Simulation summary

With G0W0@ωB97X-D3(BJ)//ωB97X-D3(BJ), we obtain for gaseous B(SH)2 (name: bis(sulfanyl)boron) (remark: not checked against measurements) an IE of occupied level 1, numbered from the top with degenerate levels merged of 8.3 eV, an IE of occupied level 2, numbered from the top with degenerate levels merged of 10.1 eV, an IE of occupied level 3, numbered from the top with degenerate levels merged of 11.6 eV, an IE of occupied level 4, numbered from the top with degenerate levels merged of 12.5 eV, an IE of occupied level 5, numbered from the top with degenerate levels merged of 12.8 eV and an IE of occupied level 6, numbered from the top with degenerate levels merged of 13.3 eV. With HSE06 (relaxed in HSE06), we obtain for O_i defect in amorphous In-Ga-Zn oxide, cation ratio In:Ga:Zn = 1:2:1 (at a site where it rests at charge 0 as a peroxide ion, with O bonded to In at 2.11 Å, Zn at 2.11 Å, and O bonded to Ga at 1.85 Å, In at 2.32 Å) (remark: a learned potential made the glass; not checked against measurements, and a related check on crystals missed; one site in one model) an effective U parameter (correlation energy) of -0.30 eV. With DD-RSH-CAM, we obtain for Pt_Ta in LiNbO3-type LiTaO₃ a nearest-neighbour distance dNN of Pt (neighbour: O), charge 0 of 1.93 Å, a Pt dopant offset from the lattice site at q = 0 of 0.13 Å, a nearest-neighbour distance dNN of Pt (neighbour: O), charge -1 of 1.98 Å, a Pt dopant offset from the lattice site at q = -1 of 0.11 Å, a nearest-neighbour distance dNN of Pt (neighbour: O), charge -2 of 2.00 Å and a Pt dopant offset from the lattice site at q = -2 of 0.10 Å. Calculations on HCOOH* dissociation into HCO* and OH* on Mo(110) with 4.5 preadsorbed N(CH₃)₂ per nm² (cell cross-section 1.12 nm^2) with optB88-vdW//rev-vdW-DF2 (remark: the same calculation in rev-vdW-DF2 missed its lab check on clean surfaces' barriers; the layer rearranges into a higher form than its reference, and a lower one may exist) yield an activation barrier relative to the adsorbed reactant of 0.49 eV, a reverse Ea relative to isolated adsorbed products of 1.77 eV and a change in apparent activation energy relative to the clean surface, both measured from the gas phase of 0.91 eV.